Simulation summary

With rev-vdW-DF2, we obtain for the band of the Si-O stretch of O bonded to La and Si (the lower in wavenumber of 2 such; one mode per cell) at the reacting site after the step La-O-H* + Hf(NMe2)4 → La-O-Hf(NMe2)3* + HNMe2 (earlier: LaCp3 binds at O-H and loses Cp as CpH, then H2O replaces the grafted group's Cp with OH, releasing CpH (twice)) on α-cristobalite SiO2(101) with 4.9 single silanols per nm² (1.6 nm² cell) (remark: not checked against measurements; other bonds also changed, which the equation doesn't show; the product may have lower forms) a per-cell infrared absorption intensity for light polarized normal to the surface of 8.5 km/mol.